Simulation summary

Ca3ZnAg2 (space group #123)
functional: HSE06
minimum optical phonon frequency ω_min at the Γ point (imaginary modes negative): 60.65 cm⁻¹

MgTl2SiTe4 (space group #121), uniaxial strain ε = +1.5% along [100]
functional: r2SCAN
calculated smallest direct gap: 1.030 eV